Task: estimate the the learned potential PET-OMATPES (at r2SCAN's structures) result for Fe9Co7 in Pm-3m.
Answer: ML-potential formation energy E_form -0.201 eV atom⁻¹, ML-potential energy above hull E_hull (own composition excluded from the hull) -1 meV atom⁻¹ and MLIP pressure at the DFT cell 0.6 GPa